Y₂Pt₂In (P4/mbm, no. 127), (100) slab, film thickness 3.8 Å | SCAN+rVV10 | work function: 2.90 eV
Sc₃Ru₂Al (P4/mmm, no. 123), (110) slab, film thickness 9.1 Å | SOGGA | work function: 4.00 eV
HfTaS₃Se, niobium incorporated on the tantalum sublattice in a sheet, 1 of 6 replaced | r²SCAN+rVV10 (remark: doubtful) | work function: 5.19 eV
rock-salt americium phosphide, (001) slab, film thickness 8.4 Å | PBEsol+SOC | work function: 3.62 eV
Ca2YAu3 (Cmmm), (010) surface, 7.6 Å film | LDA | work function: 2.34 eV
Sc₆S₅ (C2/m, no. 12), (110) slab, film thickness 15.5 Å | LDA | work function: 3.09 eV
Ta₈Sn (I4/mmm, no. 139), (110) slab, film thickness 20.8 Å | HSE12s | work function: 5.02 eV
La₃Zn₂Ga (Cmmm, no. 65), (100) slab, film thickness 5.2 Å | mBEEF | work function: 2.75 eV
NbP2 (C2/m), (110) surface, 6.0 Å film | r2SCAN (remark: doubtful) | work function: 5.00 eV
Au₆AgIn₃ (P2₁/m, no. 11), (100) slab, film thickness 8.2 Å | HSE06 | work function: 4.25 eV
Au₂InSn, (100) slab, ~8 Å thick ({11-20} of the parent hexagonal lattice), outermost In replaced by Bi | LDA | work function: 4.63 eV
V3Rh2Pt (P4/mmm), (110) surface, 5.7 Å film | optB88-vdW | work function: 4.87 eV
Sc₈InS₄ (I4/m, no. 87), (101) slab, film thickness 6.9 Å | r2SCAN | work function: 3.13 eV
CuClI (P1̄, no. 2), (100) slab, film thickness 16.2 Å | MS-PBEl | work function: 6.01 eV
MoPt₂ (Immm, no. 71), (110) slab, film thickness 13.5 Å | LDA | work function: 5.54 eV
LaRhGa (P4/nmm, no. 129), (100) slab, film thickness 6.4 Å | mBEEF | work function: 3.17 eV